DD-r2SCAN predicts that a vacancy on the titanium sublattice (V(Ti)) in tetragonal SrTiO₃ (spin state with total moment 0 μB for defect charge 0 and 1 μB for defect charge -1, metastable form of the defect at charge 0) (remark: a lower electronic state was found; one charge is never the lowest (negative U); one charge would lose its carrier to a band; depends on the cell's size; may include a distortion of the host itself; such values missed their lab check) has a reorganisation energy λ for q = 0, starting at the q = -1 equilibrium geometry of 0.78 eV, a Huang–Rhys factor in charge state 0, starting from the geometry of charge state -1 of 26, a ħΩ (charge 0, 0/-1 configuration coordinate) of 20 meV, a reorganisation energy λ for q = -1, starting at the q = 0 equilibrium geometry of 1.16 eV, a Huang–Rhys factor in charge state -1, starting from the geometry of charge state 0 of 38 and a ħΩ (charge -1, 0/-1 configuration coordinate) of 24 meV.
r2SCAN+rVV10 gives a surface Ta atom (bonded to H and 10 Ta; level with the adsorbate-free surface's top heavy atom; one of 2 alike) beside reacted SiHCl3 (split into ClSi (on Ta), H (on Ta) and 2 × Cl (on Ta)) on bare Ta(110) (coverage 0.81 per nm²) (remark: other products may be lower) a Ta–H bond length of 2.03 angstrom, a length of the shortest tantalum–tantalum bond of 2.76 angstrom and a longest Ta–Ta bond length of 3.30 angstrom.
r2SCAN+rVV10 gives the etch step (*Ge)2(*GeH)Ge(OH) + H2O(g) + NH3(g) → (*Ge)(*GeH)Ge(OH)2 + *GeH + NH3(g) (H2O breaking the Ge-Ge back bond, with NH3 as the proton's relay) on H-Ge(100) surface (2×1, 1 H on each dimer atom) (periodic slab with a lateral area of 1.28 nm²) a lower bound on the imaginary frequency of the transition state of 769 1/cm.
optB88-vdW//rev-vdW-DF2 gives the reaction Si3H8* + I* → SiH3SiH2SiH2* + HI* on Si-terminated TaSi2(10-12) precovered with 6.5 I per nm² (1.53 nm² cell) (remark: the same calculation in rev-vdW-DF2 missed its lab check on clean surfaces' barriers; the surface itself rearranges; an adsorbed state may be short-lived; it may split as it lands; the barrier may be too high, as the path starts above the reactants' lowest state; the layer rearranges into a higher form than its reference, and a lower one may exist; the search may have missed a lower arrangement of the layer; a lower path, on which other bonds change too, may exist) an energy barrier measured from the isolated adsorbed reactants of 2.45 eV.